Calculated properties

Crystal & Space group & System & Method & Result \\
\hline
m-HfO$_{2}$ & - & $\mathrm{W_{Hf}}$ defect & DD-RSH-CAM & shortest W–O separation, defect charge -1 2.04 angstrom; off-center distance of the W dopant, charge state -1 0.10 angstrom; shortest W–O separation, defect charge -2 2.03 angstrom; off-center distance of the W dopant, charge state -2 0.45 angstrom \\
B-Ta2O5 & C2/c & W on Ta's site & DFT (r2SCAN) & shortest W–O separation, defect charge 0 1.77 angstrom; off-center distance of the W dopant, charge state 0 0.05 angstrom; shortest W–O separation, defect charge -1 1.85 angstrom; off-center distance of the W dopant, charge state -1 0.07 angstrom; shortest W–O separation, defect charge -2 1.94 angstrom; off-center distance of the W dopant, charge state -2 0.12 angstrom \\